{"formula": "GaSb", "sg": "No. 216", "case": "Zn_Ga at the (111) intrinsic stacking fault, charge -1", "xc": "DFT (r2SCAN)", "remark": "not checked against measurements", "segregation energy (on the site nearest the fault plane, negative if bound, from the side of the polar fault on which the guest's energy is lower) [eV]": 0.028, "segregation energy (on the lowest site near the fault, negative if bound, from the side of the polar fault on which the guest's energy is lower) [eV]": 0.015}